First-principles data

Within TASK, complex of one oxygen vacancy and 2 fluorine atoms near the m-HfO2(001)/a-SiO2 interface (interface 1, 2.5 Å deep in the monoclinic HfO2) (remark: one site in one model; shallow levels aren't counted) is found to have an equilibrium defect charge state for E_F at the monoclinic HfO2 VBM of 2 e and a lowest-energy charge state with E_F at the CBM of monoclinic HfO2 of 0.00 e.